gas-phase dissociative ionization e⁻ + Te(vinyl) → Te + C2H3⁺ + 2 e⁻
functional: B2GP-PLYP-D3(BJ)//ωB97X-D3(BJ)
remark: not checked against measurements
thermodynamic threshold energy at 0 K: 11.21 eV

diffusion of the O vacancy along the Σ13 (510)[001] symmetric tilt grain boundary in rock-salt MgO, charge 0
functional: hybrid DFT (HSE06)
remark: not checked against measurements; not relaxed in its magnetic state
migration energy barrier in the [001] direction: 3.30 eV
migration energy barrier in the [1-50] direction: 3.76 eV
lowest-direction migration energy relative to bulk: -1.45 eV
migration barrier in the easiest direction minus the bulk's, plus the segregation energy: -2.10 eV

tetragonal (P42/nmc) ZrO2 co-doped with 3.12 at.% Mg and 6.25 at.% Nb (cation basis), fully relaxed Zr29Nb2MgO64 supercell, one special quasi-random structure
functional: DFT (r2SCAN)
remark: the same calculation in r2SCAN+rVV10 missed its lab check
εr^S (static, mean): 60.2
smallest principal component of the clamped static dielectric tensor: 18.4
middle eigenvalue of the static dielectric tensor at fixed strain: 78.8
largest eigenvalue of the static dielectric tensor at fixed strain: 83.5

Ru(0001) with one hcp-bound O atom per four top-layer Ru atoms (2×2 periodicity), C atom (bonded to O and Co, and to 3 Ru of the surface; one of 2 alike) of intact adsorbed CoCp(CO)2, 0.99 nm⁻² coverage
functional: r²SCAN ΔSCF on r²SCAN+rVV10 geometries
remark: its lab check passed, but had no case like this
C 1s core-level binding energy relative to EF (calibrated against one experimental peak): 285.40 eV

amorphous SiO2 with 4.1 OH/nm², reaction O-[C5H15N2Si]* + Hf(NMe2)4 → O-Hf(NMe2)3* + [C5H15N2Si]NMe2 (Hf(NMe2)4 = tetrakis(dimethylamido)hafnium) at a full inhibitor layer of tris(dimethylamino)(methyl)silane (bound by SiMe(NMe2)3 + H* → SiC5H15N2* + C2H7N; 1.4 per nm²), in-plane cell area 1.45 nm²
functional: HSE06-D3(BJ)//r²SCAN+rVV10
remark: not checked against measurements; one patch of a glass that a learned potential made; the slab has a lower form
final-state energy with products adsorbed, relative to reactants at infinite separation: -0.17 eV

Sb_Ni defect 1.7 Å beneath the Ni/Si-terminated (111) surface of NiSi, unit cell with b < a < c, Sb leaves the site during geometry optimization
functional: r²SCAN+rVV10 on rescaled rev-vdW-DF2 geometries
remark: the same calculation in rev-vdW-DF2 missed its lab check on pure metals; a host atom moved far off its site; metastable, as the impurity lies over 1 eV lower away from the site; reference state: metastable, as a structure with a displaced host atom lies over 1 eV lower
impurity segregation energy, E(this site) − E(same site type 4.0 Å deep): -1.62 eV

gaseous Zn(OEt), name: ethoxozinc
functional: CCSD(T)//ωB97X-D3(BJ)
remark: not checked against measurements; the ion is at best metastable
adiabatic ionization energy: 8.10 eV

wurtzite Al0.67Sc0.33N with Mg on 4.17% of the cation sites and Hf on 4.17% of the cation sites, stress-free, one quasi-random Al28Sc16Hf2Mg2N48 cell, single domain
functional: hybrid DFT (HSE06)
remark: not checked against measurements
elastic stiffness C11: 300 GPa
elastic stiffness C12: 148 GPa
elastic stiffness C13: 134 GPa
elastic stiffness C33: 186 GPa
elastic stiffness C44: 102 GPa

one W atom on free-standing pristine monolayer 1H-TaS2
functional: rev-vdW-DF2
remark: the same calculation in r2SCAN+rVV10 missed its lab check
adsorption energy at the most stable site, relative to the isolated atom (positive = bound): 6.85 eV
energy at the penetration transition state, referenced to the free atom: -4.30 eV
E_f at the lowest-energy site (μ_W = bulk W): 1.88 eV
ΔETS for passing through the sheet (ref. bulk W): 4.44 eV

the reaction CH3CH2C(O)CHCHCHCH* + O* → CH3CHC(O)CHCHCHCH* + OH* on Ni(111)
functional: harmonic transition-state theory on rev-vdW-DF2
remark: this method missed its lab check on barriers; the barrier may be too low, as DFT didn't follow the whole path
log10 k_fwd (s⁻¹ per site, unit coverages) at 200 °C: 5.4
log10 k_fwd (s⁻¹ per site, unit coverages) at 300 °C: 6.6
log10 k_fwd (s⁻¹ per site, unit coverages) at 400 °C: 7.5

surface reaction Ti(N(CH3)2)2Cl2(ads) + AlI2(ads) → Ti(N(CH3)2)2Cl(ads) + AlClI2(ads) on aluminum-terminated Al3Ti(110)
functional: r²SCAN+rVV10//rev-vdW-DF2
remark: this method puts whole depositions too far uphill
reaction energy at infinite separation of the adsorbed species: 0.04 eV

O interstitial at the asymmetric Σ75 (3 -4 0)/(2 -11 10) GB (θ = 52.2°) in CsCl-structured RuAl, position 2 in the MLIP stability order of 127 sites (most stable = 1), coverage of 0.75 solute atoms per nm²
functional: r²SCAN + Landauer transport
remark: this method missed its lab check on pure metals' clean boundaries; it moved off that site as it relaxed
segregation-induced change in GB specific resistance: 0.081 fΩ m²
ASR (area-specific resistance): 1.42 fΩ m²
average probability that an electron coming from the (3 -4 0) grain is reflected: 65.8 %
average probability that an electron coming from the (2 -11 10) grain is reflected: 66.0 %
specific Landauer conductance (per unit area): 0.4637 ×10¹⁵ S/m²

fourth transition state in the aqueous cleavage of the Si-C bond of Si(OH)F2-CH2SiH3 (a cluster model of SiC or SiCO) by HF2⁻, 3 further explicit waters, etchant at 1 mol/L, associative path; at this point: Si-C breaks and H transfer
functional: B3LYP-D4/C-PCM
internuclear distance of the scissile Si–C bond to the leaving group: 2.181 angstrom
magnitude of the imaginary frequency ν‡: 1474 cm⁻¹

gaseous GaMeCl, name: chloro(methyl)gallium
functional: ωB97M-V//ωB97X-D3(BJ)
change in cation energy upon geometry optimization from the neutral structure: -1.18 eV
anion relaxation energy (E_relaxed − E_neutral geometry): -0.48 eV

diffusion of the Ge interstitial or interstitialcy along the Σ7 (321)[-111] symmetric tilt grain boundary in diamond-cubic Si, charge 0
functional: DFT (r2SCAN)
remark: not checked against measurements
migration energy barrier in the [-111] direction: 1.93 eV
migration energy barrier in the [1-45] direction: 1.93 eV
lowest-direction migration energy relative to bulk: 1.48 eV
migration barrier in the easiest direction minus the bulk's, plus the segregation energy: -1.24 eV

N solute at the Σ13(320)[001] symmetric tilt grain boundary of fcc Cu, interstitial, 1.45 solute atoms/nm²
functional: DFT (r2SCAN)
shortest nitrogen-copper distance: 1.96 angstrom
net atomic charge of the N solute from Bader analysis: -1.22 e
increase in normal expansion over the pure, solute-free grain boundary: 0.05 angstrom

gas-phase dissociative electron attachment e⁻ + TeMe(SMe) → Te(SMe)⁻ + CH3
functional: CCSD(T)//ωB97X-D3(BJ)
remark: not checked against measurements
thermodynamic threshold energy at 0 K: 0.17 eV

amorphous InGaZnO4, O atom (neighbours Ga at 1.90 Å (which has 4 O), In at 2.24 Å (5 O), In at 2.25 Å (6 O), In at 2.37 Å (5 O)), pristine, quenched model 3, 1 eV broadening, energies calibrated against the measured ZnO peak
functional: r²SCAN with a full core hole
remark: not checked against measurements; a learned potential made the glass
O K-edge XANES peak height (absolute cross section, peak 1 of 3): 1.14 Mb
O K-edge XANES peak height (absolute cross section, 2nd of 3 peaks): 0.83 Mb
σ_peak (O K-edge XAS, peak 3 of 3): 0.33 Mb

the gas-phase dissociative ionization e⁻ + BH2(tBu) → BH2 + tBu⁺ + 2 e⁻
functional: r²SCAN-D4//ωB97X-D3(BJ)
remark: not checked against measurements
thermodynamic threshold energy at 0 K: 10.47 eV

aqueous cleavage of the Sn-O bond of Sn(OH)3-OSn(OH)2CH3 (a cluster model of a tin-oxo resist) by water, hydrolysis in pure H₂O, 3 explicit waters in addition to the reactants
functional: B3LYP-D4/C-PCM
remark: this method missed its lab check; the metal has fewer neighbors than in many solids, so may react far more easily than its film; the metal may hold too few waters; ωB97M-V's barriers on metals are below measured ones; forms with a further bridge, which can be much lower, were left out
free energy difference at 25 °C between the two points that fix the ωB97M-V barrier (upper minus lower): 38.5 kJ/mol

bare tungsten(110), full inhibitor layer of 1-octanethiol (bound by OctSH → C8H17S* + ½ H2), lateral cell area 1.48 nm², 6.1 molecules per square nanometre
functional: r²SCAN+rVV10
remark: this method missed its lab check on layers' densities and losses
mean energy of reaction per molecule: -2.95 eV
reaction energy of re-inserting the least stable molecule into the layer: -3.21 eV

dissociation of adsorbed CH3CH(CH3)NCHCNCH(CH3)CH3 into adsorbed CH3CH(CH3)NCCHNC(CH3)CH3 and H on the Co/Si-terminated CoSi(100) surface
functional: RPBE//rev-vdW-DF2
remark: not checked against measurements
reaction energy at infinite separation of the adsorbed species: 0.67 eV

tetragonal HfSiSe (space group P4/nmm), r2SCAN-relaxed structure
functional: LAK + Boltzmann transport with a constant relaxation time
remark: the same calculation in r2SCAN missed its lab check on Hall coefficients for a constant mean free path; so anisotropic that a polycrystal's value can lie far from the mean
ordinary Hall coefficient R0 at 295 K in a weak field parallel to a (negative for electron-like carriers): -12.3 ×10⁻¹⁰ m³/C
initial slope dρ_H/dB of the ordinary Hall resistivity at 295 K for B ∥ c (negative if electron-like): 3.23 ×10⁻¹⁰ m³/C
ordinary Hall effect (OHE) coefficient averaged over orientations at 295 K (weak field, negative for electrons): -7.12 ×10⁻¹⁰ m³/C

4H-SiC (space group P63mc), O on C's site next to P on Si's site, 4H polytype, charge +2, spin 1/2, on the hexagonal site of C and the quasi-cubic site of Si, about Cs symmetry, nucleus: O with 3 Si at 1.84 Å, part of the defect, 2.62 Å from the atom with the most spin
functional: PBEsol on HSE06 geometries
isotropic hyperfine interaction with the oxygen-17 nucleus: -95.7 MHz
anisotropic part b of the ¹⁷O hyperfine interaction (A∥ = a_iso + 2b): -8.98 MHz
¹⁷O CQ: 5.72 MHz
site spin magnetisation (Voronoi-cell integration): 0.083 electrons